Calculated properties

Compound; Symmetry; System; Theory; Remark; Result
Fe5GaGe2; I4/mmm; (101) surface; DFT-r2SCAN; on the Fe3Ge side of (101), next to Fe; "r2SCAN activation energy for CH4 dissociation from the gas phase 1.027 eV; final-state energy for CH4 dissociation onto adjacent sites (r2SCAN) -0.29 eV; r²SCAN transition state energy for dissociative chemisorption of CH4 1.03 eV"
MnFe2Ga3; Cmmm; (131) surface; DFT-r2SCAN; on (131), C next to Mn, H to Fe and Mn; "r2SCAN activation energy for CH4 dissociation from the gas phase 1.26 eV; r²SCAN transition state energy for dissociative chemisorption of CH4 1.26 eV"